At the r2SCAN molecular dynamics level, one impact of a neutral 50 eV Ne atom on HfO2(-111) (monoclinic, fluorinated, 18.3 F/nm²) (straight down the normal, aimed 1.14 Å off the F atom sitting 1.0 Å above the top and 1.30 Å off the Hf atom sitting 0.5 Å below the top, slab at 0 K) (remark: one trajectory, not a mean) shows a total kinetic energy of the atoms remaining at the end of the 465 fs trajectory of 12.50 eV, a ΔE_pot(t_end = 465 fs) of 15.40 eV and an energy extracted by the damping forces emulating the rest of the solid over the whole 465 fs run of 22.76 eV.